Computed values

[optB86b-vdW on r2SCAN geometries] NbB₂ [No. 191], vacancy-mediated Ti diffusion, occupying the Nb lattice site, associated with a missing Nb atom (remark: the same calculation in r2SCAN missed its lab check): activation energy of diffusion at a fixed vacancy concentration = 6.04 eV
[optB86b-vdW] a 5-layer stack of BN in Ab Ca Ab Ca Ac stacking, sites lettered from the bottom, anions in capitals (remark: not checked against measurements; this method probably binds layers somewhat too strongly): interlayer binding energy (per interface) = 25.51 meV/Å²